Simulation summary

Q: What does DFT (r2SCAN) give for GaFe₄B₄ (P4̄m2, No. 115)?
A: The largest atomic moment is 2.23 μB, the magnetisation is 1.11 T, the size of the spin polarisation at Fermi level is 23 % and the lead of parallel spins over the best other order is 27 meV per magnetic atom.

Q: What does hybrid DFT (HSE06) give for MnSn2O5 (Cc)?
A: The computed band gap is 1.81 eV.

Task: estimate the the free ion's multiplets result for RuEu₂H₆ (Fm3̄m, No. 225).
Answer: free f ion's effective moment at 300 K 7.9 μB

Task: estimate the r2SCAN+rVV10 result for ordered GeSe₀.₅S₁.₅ (P2/c, No. 13).
Answer: volume 23.1 Å³/atom